DFT results

Fm-3m KCl(110) on P-62m NaO(10-10) by r2SCAN+rVV10 → work of interfacial separation 1.00 J/m^2, shortest nearest-neighbor distance across the interface 2.55 Å, interfacial dipole energy 0.0755 eV
Pnma GdScO₃(100)/Fm3̄m NaCl(110) stack by r2SCAN+rVV10 with HSE06 band edges (remark: 4f levels left out) → band offset VBM(GdScO₃) − VBM(NaCl) 1.53 eV, band offset CBM(GdScO₃) − CBM(NaCl) 1.13 eV
Pm-3m TiRe(100) on P63cm YInO3(10-10) by r2SCAN+rVV10 with HSE06 band edges (remark: this method failed a lab check: a barrier's change between two metals on one substrate) → φ_Bn 0.0377 eV, φ_Bp 3.54 eV
Pm3̄m ScF₃(110)/P6₃/mmc WSe₂(0001) stack by r2SCAN+rVV10 with HSE06 band edges → band offset VBM(ScF₃) − VBM(WSe₂) -7.81 eV, band offset CBM(ScF₃) − CBM(WSe₂) -0.430 eV
film of P3̄m1 AgScSe₂(101̄0) on R3̄m YOF(0001) by r2SCAN+rVV10 → work of interfacial separation 0.693 J/m^2, shortest nearest-neighbor distance across the interface 2.01 Å, interfacial dipole energy 2.09 eV
film of F4̄3m YPtSb(100) on Fm3̄m LiI(100) by r2SCAN+rVV10 → work of interfacial separation 0.457 J/m^2, shortest nearest-neighbor distance across the interface 2.66 Å, interfacial dipole energy 0.879 eV
film of Tc₃Ni on a-Al₂O₃ by DFT (r2SCAN) (remark: a learned potential made the glass; this method failed a lab check: effective work function on HfO₂) → effective work function of the metal on the dielectric 4.32 eV
InAlAs₂(110) covered by IrO₂ by r2SCAN with HSE06 band edges (remark: this method failed a lab check: a barrier's change between two contacts on one III–V crystal; this method failed a lab check: a barrier's change between two nitrides or other such compounds on Si or Ge) → φ_Bn -0.0742 eV, φ_Bp 1.43 eV